Simulation summary

With r²SCAN, we obtain for the (20-21) surface of ReIr3 [P63/mmc] a surface energy of 2.96 J/m².

With r²SCAN, we obtain for the monoclinic disilver carbonate (1 0 -1) surface a surface energy of 0.19 J/m².

With r²SCAN, we obtain for the NaLiO (3 0 1) surface [Pnma] a surface energy of 0.59 J/m².

Calculations on the SrCaAlTaO6 (01-15) surface [R3] with r²SCAN yield a surface energy of 1.45 J/m².

With r2SCAN+rVV10, we obtain for the AcCuSb2 (1 0 0) surface [P4/nmm] a surface energy of 0.97 J/m².

Calculations on the BaCa2Zn3Te2O12 (1 1 2) surface [I4_1/acd] with r²SCAN (remark: may be polar) yield a surface energy of 1.20 J/m².

With r²SCAN, we obtain for the L21 Fe2VAl (1 0 0) surface (no spin) (remark: may be polar) a surface energy of 3.86 J/m².

Calculations on the LiMg2Pd (3 3 1) surface [Fm-3m] with r²SCAN yield a surface energy of 1.00 J/m².

With r²SCAN, we obtain for the CsGa4O(OH)3F8 (1 0 -2) surface [Pm] (remark: perhaps lowered by a distortion) a surface energy of 0.67 J/m².

With r²SCAN, we obtain for the orthorhombic strontium bismuth tantalum oxide (0 1 1) surface [Cmc2_1] a surface energy of 1.09 J/m².

Calculations on the Rh4HgZnTe2 (0 0 1) surface [P4mm] with r²SCAN yield a surface energy of 0.06 J/m².

With r2SCAN+rVV10, we obtain for the (001) surface of Hg3Zn3Se4S2 [C2] (remark: may be polar) a surface energy of 1.08 J/m².